DFT results

gas-phase abstraction Ru(EtCp)2 + H → Ru(cyclo[C(CHCH3)CHCHCHCH])(EtCp) + H2; r2SCAN-D4//ωB97X-D3(BJ) (remark: the same calculation in ωB97M-V missed its lab check on transition metals' reaction enthalpies); reaction enthalpy at 298 K: -77.3 kJ/mol
the gas-phase protolysis RhCl(CO)2 + HCOOH → Rh(HCOO)(CO)2 + HCl; CCSD(T)//ωB97X-D3(BJ) (remark: the same calculation in ωB97M-V missed its lab check on transition metals' reaction enthalpies); reaction enthalpy at 298 K: -40.9 kJ/mol
silylation channel of the gas-phase CuCl + SiHCl₃ reaction leading to Cu(SiCl₃) + HCl; ωB97M-V//ωB97X-D3(BJ) (remark: not checked against measurements); reaction enthalpy at 298 K: 52.6 kJ/mol; Gibbs energy of reaction at 100 °C and 1 bar: 54.4 kJ/mol; Gibbs energy of reaction at 200 °C and 1 bar: 55.1 kJ/mol; Gibbs energy of reaction at 300 °C and 1 bar: 55.8 kJ/mol; Gibbs energy of reaction at 400 °C and 1 bar: 56.5 kJ/mol
gas-phase reaction Al(EtCp)(CH3)2 → Al(cyclo[C(CH2CH2)CHCHCHCH])(CH3) + CH4; RPBE//PBE0-D3(BJ) (remark: not checked against measurements); reaction enthalpy at 298 K: 33.1 kJ/mol
the gas-phase reaction Ir(allyl)(chd) + NH3 → Ir(NH2)(chd) + propene, chd: 1,3-cyclohexadiene; CCSD(T)//PBE0-D3(BJ) (remark: not checked against measurements); reaction enthalpy at 298 K: 42.5 kJ/mol
gas-phase reaction BiH2(NH2) → BiH + NH3; CCSD(T)//PBE0-D3(BJ) (remark: not checked against measurements; spin-orbit coupling is treated only roughly); reaction enthalpy at 298 K: -29.4 kJ/mol
gas-phase reaction Zn(NEtMe)2 + H2O → Zn(NEtMe)(OH) + HNEtMe; ωB97M-V//PBE0-D3(BJ) (remark: not checked against measurements); reaction enthalpy at 298 K: -22.0 kJ/mol; Gibbs energy of reaction at 298 K and 1 bar: -34 kJ/mol; Gibbs energy of reaction at 500 K and 1 bar: -44 kJ/mol; Gibbs energy of reaction at 700 K and 1 bar: -54 kJ/mol
protonolysis reaction WF₆ + (CH₃)₃CNH₂ → W((CH₃)₃CNH)F₅ + HF in the gas phase; PBE0-D3(BJ)//ωB97X-D3(BJ) (remark: the same calculation in ωB97M-V missed its lab check on transition metals' reaction enthalpies); reaction enthalpy at 298 K: 26.5 kJ/mol
BBr₃ + SiCl₃ → BBr₂ + SiBrCl₃ (abstraction, gas phase); PBE0-D3(BJ)//ωB97X-D3(BJ); reaction enthalpy at 298 K: 34.5 kJ/mol
gas-phase oxidative addition of CH₄ to RhCl(PF₃)₂ to form RhH(CH₃)Cl(PF₃)₂; PBE0-D3(BJ)//ωB97X-D3(BJ) (remark: the same calculation in ωB97M-V missed its lab check on transition metals' reaction enthalpies); reaction enthalpy at 298 K: 40.0 kJ/mol
the gas-phase protolysis AlF3 + CH3OH → Al(CH3O)F2 + HF; ωB97M-V//ωB97X-D3(BJ); reaction enthalpy at 298 K: 40.9 kJ/mol; Gibbs energy of reaction at 100 °C and 1 bar: 39.7 kJ/mol; Gibbs energy of reaction at 200 °C and 1 bar: 39.8 kJ/mol; Gibbs energy of reaction at 300 °C and 1 bar: 39.8 kJ/mol; Gibbs energy of reaction at 400 °C and 1 bar: 39.8 kJ/mol
gas-phase reaction PH2(tBu) + H2O → PH(tBu)(OH) + H2; ωB97M-V//PBE0-D3(BJ) (remark: not checked against measurements); reaction enthalpy at 298 K: 5.9 kJ/mol; Gibbs energy of reaction at 298 K and 1 bar: 14 kJ/mol; Gibbs energy of reaction at 500 K and 1 bar: 19 kJ/mol; Gibbs energy of reaction at 700 K and 1 bar: 23 kJ/mol
gas-phase reaction Ir(C5Me5)(CO)2 + H2 → IrH(CO)2 + C5Me5H; CCSD(T)//PBE0-D3(BJ) (remark: not checked against measurements); reaction enthalpy at 298 K: 221.2 kJ/mol
the gas-phase reaction Ru(tmm)(CO)2 + Si(OH)(CH3)(OSiH3)2 → RuH(OSi(CH3)(OSiH3)2)(tmm)(CO)2, second reactant: a molecular model of a silanol beside a methyl; surface modeled: a low-k organosilicate; tmm: trimethylenemethane; PBE0-D3(BJ)//ωB97X-D3(BJ) (remark: not checked against measurements; the pair has a much lower bound form, so the molecule may stay on the site instead; a species has a lower, rearranged form; a species is a high-lying triplet, not what would really form); reaction enthalpy at 298 K: 140.8 kJ/mol
gas-phase ligand exchange Cu(hfac)(vtms) + AlH3 → CuH(vtms) + AlH2(hfac), hfac: hexafluoroacetylacetonate, vtms: vinyltrimethylsilane, SiC5H12; r2SCAN-D4//ωB97X-D3(BJ) (remark: not checked against measurements); reaction enthalpy at 298 K: -58.8 kJ/mol
gas-phase reaction CH3CH2OH + cyclo[OSiH2OSiH2OSiH2] → CH3CH2OSiH2OSiH2OSiH2OH, second reactant: a molecular model of a siloxane ring of three Si; surface modeled: silica; CCSD(T)//ωB97X-D3(BJ) (remark: not checked against measurements); reaction enthalpy at 298 K: -29.8 kJ/mol
gas-phase ligand-exchange reaction Co(CH₂CHCH₂)(CO)₃ + BH₃ → CoH(CO)₃ + BH₂CH₂CHCH₂; PW6B95-D3(BJ)//ωB97X-D3(BJ) (remark: not checked against measurements); reaction enthalpy at 298 K: 38.1 kJ/mol
gas-phase reaction SiCl3N(C(CH3)(NCH(CH3)2))(CH(CH3)2) → CH3CH(CH3)NC(CH3)NC(CH3)CH3 + SiHCl3; ωB97M(2)//PBE0-D3(BJ) (remark: not checked against measurements); reaction enthalpy at 298 K: 168.4 kJ/mol
gas-phase reaction LaEt3 + H2O → LaEt2(OH) + C2H6; ωB97M(2)//PBE0-D3(BJ) (remark: not checked against measurements); reaction enthalpy at 298 K: -194.0 kJ/mol
gas-phase reaction ZnCl(StBu) → ZnCl(SH) + Me2C=CH2; ωB97M-V//PBE0-D3(BJ) (remark: not checked against measurements); reaction enthalpy at 298 K: 67.8 kJ/mol; Gibbs energy of reaction at 298 K and 1 bar: 15 kJ/mol; Gibbs energy of reaction at 500 K and 1 bar: -22 kJ/mol; Gibbs energy of reaction at 700 K and 1 bar: -59 kJ/mol
gas-phase ligand-exchange reaction AlH(CH₃)₂ + Zn(C₂H₅)₂ → Al(C₂H₅)(CH₃)₂ + ZnH(C₂H₅); ωB97M-V//ωB97X-D3(BJ) (remark: not checked against measurements); reaction enthalpy at 298 K: -21.4 kJ/mol; Gibbs energy of reaction at 100 °C and 1 bar: -21.0 kJ/mol; Gibbs energy of reaction at 200 °C and 1 bar: -21.3 kJ/mol; Gibbs energy of reaction at 300 °C and 1 bar: -21.6 kJ/mol; Gibbs energy of reaction at 400 °C and 1 bar: -22.1 kJ/mol
gas-phase reaction CH2CHCHCH2 → CH2CHCCH + H2; rev-vdW-DF2//PBE0-D3(BJ) (remark: not checked against measurements); reaction enthalpy at 298 K: 177.2 kJ/mol
gas-phase reaction Sb(SiMe3)3 + HF → Sb(SiMe3)2F + SiHMe3; PBE0-D3(BJ) (remark: not checked against measurements); reaction enthalpy at 298 K: 38.9 kJ/mol; reaction entropy at 298 K and 1 bar: 55 J/(mol K)
gas-phase oxidative addition IrCp + SiH2Cl2 → Ir(SiH2Cl)CpCl; PW6B95-D3(BJ)//ωB97X-D3(BJ) (remark: the same calculation in ωB97M-V missed its lab check on transition metals' reaction enthalpies; strong spin-orbit coupling is left out); reaction enthalpy at 298 K: -313.6 kJ/mol
gas-phase reaction ZnMe(OEt) → ZnMe(OH) + C2H4; PBE0-D3(BJ) (remark: not checked against measurements); reaction enthalpy at 298 K: 61.4 kJ/mol; reaction entropy at 298 K and 1 bar: 146 J/(mol K)
gas-phase reaction SnMe(NMe2)3 + H2O → SnMe(NMe2)2(OH) + HNMe2; CCSD(T)//PBE0-D3(BJ) (remark: not checked against measurements); reaction enthalpy at 298 K: -23.6 kJ/mol
gas-phase reaction Si(OiPr)4 → SiH(OiPr)3 + Me2CO; PBE0-D3(BJ) (remark: not checked against measurements); reaction enthalpy at 298 K: 174.8 kJ/mol; reaction entropy at 298 K and 1 bar: 207 J/(mol K)
gas-phase reaction AlH2(MeCp) → AlH + MeCpH, MeCpH: 1-methylcyclopentadiene; ωB97M(2)//PBE0-D3(BJ) (remark: not checked against measurements); reaction enthalpy at 298 K: 200.5 kJ/mol
gas-phase abstraction Al(CH3CH(CH3)O)(CH3)2 + CH3 → Al(CH3CH(CH3)O)(CH2)(CH3) + CH4; ωB97M-V//ωB97X-D3(BJ); reaction enthalpy at 298 K: -24.3 kJ/mol; Gibbs energy of reaction at 100 °C and 1 bar: -19.9 kJ/mol; Gibbs energy of reaction at 200 °C and 1 bar: -18.9 kJ/mol; Gibbs energy of reaction at 300 °C and 1 bar: -17.9 kJ/mol; Gibbs energy of reaction at 400 °C and 1 bar: -16.8 kJ/mol
gas-phase reaction Ta(CH3)3Cl2 → Ta(CH3)Cl2 + C2H6; PBE0-D3(BJ) (remark: not checked against measurements; a ground state's spin is unsure); reaction enthalpy at 298 K: 168.2 kJ/mol; reaction entropy at 298 K and 1 bar: 161 J/(mol K)
gas-phase reaction Si(CH3)3(OH) → Si(CH2)(CH3)2 + H2O; PBE0-D3(BJ) (remark: not checked against measurements); reaction enthalpy at 298 K: 312.6 kJ/mol; reaction entropy at 298 K and 1 bar: 144 J/(mol K)
gas-phase reaction ZrEt4 + NH3 → ZrEt3(NH2) + C2H6; r2SCAN-D4//PBE0-D3(BJ) (remark: not checked against measurements); reaction enthalpy at 298 K: -121.4 kJ/mol